Simulation summary

We ran r²SCAN on Fe2Cu4SeS3 (Cm) and found that its average of the 10 shortest interatomic distances from the Cu site is 2.658 Å.